Computed values

intermetallic TaNbMo3 in C2/m
functional: r²SCAN
ε_2 at 0.5 eV excluding the intraband (Drude) term: 86
ε_2 at 0.75 eV excluding the intraband (Drude) term: 47
ε_2 at 1 eV excluding the intraband (Drude) term: 39
ε_2 at 1.25 eV excluding the intraband (Drude) term: 37
ε_2 at 1.5 eV excluding the intraband (Drude) term: 32
ε_2 at 2 eV excluding the intraband (Drude) term: 27